{"compound": "KNa₂AsO₄", "space_group": "I4̄2m", "method": "PBEsol", "ΔE_f [eV per atom]": -1.8}
{"compound": "tetragonal BaNi₂P₄", "method": "r2SCAN", "ΔE_f [eV per atom]": -0.8}
{"compound": "NbRuNiAl", "space_group": "F4̄3m", "method": "rMS-RPBEl", "ΔE_f [eV per atom]": -0.5}
{"compound": "dehydroxylated pyrophyllite (Al2Si4O11)", "space_group": "P-1", "method": "optB88-vdW", "remark": "doubtful: it includes the strain energy of another functional's geometry", "ΔE_f [eV per atom]": -3.0}
{"compound": "VTaGe₄", "space_group": "C2/m", "method": "PET-OMAD-S (machine-learned potential)", "ΔE_f [eV per atom]": -0.2}
{"compound": "YPt₂Al", "space_group": "P6₃/mmc", "method": "HSE06", "remark": "doubtful: it includes the strain energy of another functional's geometry", "ΔE_f [eV per atom]": -1.3}
{"compound": "CaZr₂Pd₂", "space_group": "I4/mmm", "method": "HSE06", "ΔE_f [eV per atom]": -0.5}
{"compound": "Mo2CrS2Se4", "space_group": "P3m1", "method": "r2SCAN+rVV10", "remark": "not the ground state; doubtful", "ΔE_f [eV per atom]": -0.7}
{"compound": "AlFBrI", "space_group": "R3m", "method": "BEEF-vdW", "ΔE_f [eV per atom]": -1.2}
{"compound": "CsCoS₂", "space_group": "Immm", "method": "PET-OMat-S (machine-learned potential)", "remark": "doubtful: it relaxed to a cell whose proportions differ from the given one's by over 8%", "ΔE_f [eV per atom]": -0.7}
{"compound": "ordered CaI₀.₅Cl₁.₅", "space_group": "Cm", "method": "HSE06", "remark": "doubtful: it includes the strain energy of another functional's geometry", "ΔE_f [eV per atom]": -2.4}
{"compound": "LaCo₂Al₂B", "space_group": "P4/mmm", "method": "r2SCAN", "ΔE_f [eV per atom]": -0.4}
{"compound": "CdIn₂PbCl₆", "space_group": "R3", "method": "vdW-DF", "ΔE_f [eV per atom]": -1.4}
{"compound": "Al2In2AsSb3", "space_group": "C2", "method": "rSCAN", "remark": "doubtful: it includes the strain energy of another functional's geometry", "ΔE_f [eV per atom]": -0.3}
{"compound": "ordered NbSe₀.₅S₁.₅", "space_group": "Cm", "method": "PET-MAD-S 1.6 (machine-learned potential)", "remark": "doubtful: it includes the strain energy of another functional's geometry", "ΔE_f [eV per atom]": -1.2}
{"compound": "V₂IrC", "space_group": "R3m", "method": "LDA", "remark": "doubtful: it includes the strain energy of another functional's geometry", "ΔE_f [eV per atom]": -0.6}